Computed values

- (010) ordered Hf<sub>0.5</sub>Ti<sub>0.5</sub>O<sub>2</sub> surface (Pc, monoclinic), 15.0 Å film: PBEsol calculated band gap 2.86 eV [measured: Hf0.5Ti0.5O2 (orthorhombic, Pbcn): optical gap 3.42 eV (film, as deposited, indirect allowed transition, XPS Hf:Ti 0.48:0.52, optical absorption)]